DFT results

monolayer puckered GeSe (free-standing) containing Si_Ge
functional: r2SCAN+rVV10
remark: one charge is never the lowest in HSE06 (negative U); an unsure charge correction; such values missed their lab check
(-/2-) charge transition level above the VBM: 1.55 eV
(-/2-) charge transition level below the CBM: 0.06 eV
charge-state transition energy E(-1/-2) on the absolute vacuum scale: -3.44 eV

interstitial oxygen in amorphous indium zinc oxide (In:Zn = 1:5), site adopting a peroxide structure at charge 0, where one O sits 2.16 and 2.21 Å from two In and the other 1.97 and 2.00 Å from two Zn
functional: HSE06
remark: a learned potential made the glass; not checked against measurements, and a related check on crystals missed; one site in one model; includes a lasting rearrangement of the glass
(0/2-) charge transition level above the VBM: 1.07 eV